Calculated properties

formula & system & theory & pull-back force on Mg at 52.71 fs [eV/Å] & pull-back force on Mg at 67.03 fs [eV/Å] & pull-back force on Mg at 80.79 fs [eV/Å] \\
\hline
initially clean MgO(100) in which O is replaced by 2 Cl, 0.7 per square nanometre & recoil ejection of Mg from the surface, Mg kicked along the outward surface normal with 12.66 eV, bonded by 4 Mg-O and 1 Mg-Cl bonds, 2.45 Å beneath the topmost atom, 1.41 nm² supercell, T = 0 K, single trajectory & r2SCAN molecular dynamics & 1.36 & 0.80 & 0.35 \\